Calculated properties

With r2SCAN, we obtain for glassy Mg-Ni-Al (21 at.% Ni and 19 at.% Al, balance Mg) (remark: a learned potential made the glass; this method failed its lab check) a total thermal conductivity λ at T = 600 K of 16.8 W m-1 K-1.

Calculations on SiAlON glass (29.8 at.% Si, 11 at.% Al, 24.8 at.% O and 34.3 at.% N) with r2SCAN+rVV10 (remark: a learned potential made the glass; this method failed its lab check; its conductivities tend to be low) yield a κAF at 100 K of 0.483 W m-1 K-1, a κAF at 150 K of 0.768 W m-1 K-1, a κAF at 200 K of 0.986 W m-1 K-1, a κAF at 250 K of 1.15 W m-1 K-1, a κAF at 400 K of 1.44 W m-1 K-1 and a κAF at 500 K of 1.54 W m-1 K-1.

With r2SCAN+rVV10, we obtain for amorphous Si66Al34 oxynitride with 60% N (remark: a learned potential made the glass) an optical relative permittivity ε_opt of 3.48 and a static dielectric constant of 8.44.

With r2SCAN with HSE06's shift, we obtain for amorphous Ge32S37Se31 (remark: a learned potential made the glass; this method failed a lab check: Tauc gap, between like materials) a computed Tauc gap of 1.832 eV.

Calculations on SiC0.754 glass (density 2.589 g/cm³) with r2SCAN+rVV10 (remark: a learned potential made the glass; this method failed its lab check; its conductivities tend to be low) yield a κAF at 600 K of 1.26 W m-1 K-1.

With HSE06, we obtain for an O interstitial in SrTiO3 glass (mean over sites) (remark: this method missed its lab check; a learned potential made the glass; only 2 of 6 sites gave a value) a vertical defect level above Ev, charge state -1 to 0 of 0.04 eV and an E_CBM − ε_vert(-1→0) of 4.86 eV.

With r2SCAN+rVV10, we obtain for SiC0.356N0.867 glass (density 2.666 g/cm³) (remark: a learned potential made the glass) an elastic modulus (E) of 226.116 GPa, a mean bond length of 1.819 Å, a per-atom formation energy of -0.589 eV per atom and a hydrostatic pressure of -9.279 GPa.

Calculations on Si-doped TiO2 glass (12 cation % Si) with r2SCAN+rVV10 (remark: a learned potential made the glass; this method failed its lab check; its conductivities tend to be low) yield a κAF at 100 K of 0.517 W m-1 K-1, a κAF at 150 K of 0.760 W m-1 K-1, a κAF at 200 K of 0.937 W m-1 K-1, a κAF at 250 K of 1.06 W m-1 K-1, a κAF at 400 K of 1.28 W m-1 K-1 and a κAF at 500 K of 1.34 W m-1 K-1.